Computed values

[r²SCAN+D3(BJ)] trigonal HfSSe (space group P3m1), ε_biax = -4.5% in the (0001) plane, all other strains zero: computed direct gap E_g,dir = 1.452 eV
[PBEsol] tetragonal TiCu2Sn (space group I4/mmm): mean atomic volume = 15.0 Å³ per atom